Computed values

crystal	space group	system	theory	remark	change in defect formation energy at -1.5% volumetric strain under hydrostatic deformation, charge state +1, Fermi level at the VBM [meV]	change in defect formation energy at +1.5% volumetric strain under hydrostatic deformation, charge state +1, Fermi level at the VBM [meV]	strain-induced shift in formation energy under -2% in-plane biaxial strain on (001), q = +1, EF = E_VBM [meV]	strain-induced shift in formation energy under +2% in-plane biaxial strain on (001), q = +1, EF = E_VBM [meV]	formation energy change ΔE_form at the VBM for defect charge +1 (uniaxial stress ∥ [100], -1% strain) [meV]	formation energy change ΔE_form at the VBM for defect charge +1 (uniaxial stress ∥ [100], +1% strain) [meV]
HfO2	Pca21	F on O's site, in its lowest form at each charge	HSE06	not checked against measurements	10	-16	35	-34	23	-23